Computed values

r²SCAN run on CuAu5 (#65) finished: E_form = -0.01 eV atom⁻¹
r2SCAN shifted to the HSE06 gap run on Ag2BO2F (Cmcm) finished: refractive index na at 589 nm = 1.83, index of refraction along b at a wavelength of 589 nm = 1.88, refractive index nc at 589 nm = 1.87
r2SCAN+rVV10 run on C17H13BrN4O2S (#2) finished: avg. Bader vol. (C) = 9.6 Å^3, avg. Bader vol. (H) = 5.6 Å^3, avg. Bader vol. (O) = 16.7 Å^3, avg. Bader vol. (N) = 14.2 Å^3, avg. Bader vol. (S) = 24.1 Å^3, avg. Bader vol. (Br) = 35.7 Å^3
r2SCAN+rVV10 run on Ra2N2I (#15) finished: average Bader charge of Ra = 1.37 e, average Bader charge of N = -0.96 e, average Bader charge of I = -0.82 e
r²SCAN run on InRh3O6 (Cmmm) finished: bulk modulus under hydrostatic loading = 217 GPa
r²SCAN run on Sr2Cu15Ga2 (#166) finished: EFG Vzz (Sr) = 2.57 ×10²¹ V/m², ηQ(Sr) = 0.00, abs(CQ) for Sr = 18.9 MHz, maximum strontium nuclear quadrupole resonance (NQR) frequency = 3.15 MHz, EFG Vzz (Ga) = -2.93 ×10²¹ V/m², ηQ(Ga) = 0.00
r²SCAN run on Pt2Mo-type MoNi2 finished: dip position in the reflection spectrum = 650 nm, reflectance at the dip minimum = 59 %
HSE run on YTiSi2O7 (C2) finished: calculated lowest direct bandgap = 3.34 eV
r²SCAN run on Mg2IrAl3 (#166) finished: ρλ along the worst axis = 17.6 ×10⁻¹⁶ Ω m²
r²SCAN run on Ag3Bi2SnSe6 (#12) finished: real dielectric function ε1(633 nm) = 25, Im(ε) at 633 nm = 13
r²SCAN run on NbPt2Cu (#139) finished: abs(CQ) for Cu = 2.43 MHz, maximum copper nuclear quadrupole resonance (NQR) frequency = 1.21 MHz
HSE run on Na2Tl2CoF6 (#12) finished: calculated energy gap = 2.99 eV